Calculated properties

Crystal; Space group; Case; experiment; Method; Result
orthorhombic SnSiO₄; No. 65; (010) plane strained biaxially by +3%; -; OFR2; volume 10 Å³ per atom
MoNi2; Fd-3m; -; -; DFT-LDA; density of states within about 0.2 eV of the Fermi level 1.314 states/eV per atom
monoclinic Si; No. 12; (001) plane strained biaxially by +3%; unstrained Si (diamond, Fd-3m): smallest direct gap 3.4 eV (approximate); B3LYP; calculated smallest direct gap 1.356 eV
tetragonal Cr₃WSb₈; No. 89; (110) plane strained biaxially by -1.2%; -; HSE; "density of states within about 0.4 eV of the Fermi level 0.406 states/eV per atom; spin polarisation near the Fermi level 20.08 %; largest spin moment on one atom 4.118 μB; energy relative to the unstrained cell 3.100 meV/atom; mean in-plane stress, positive in tension -1.882 GPa"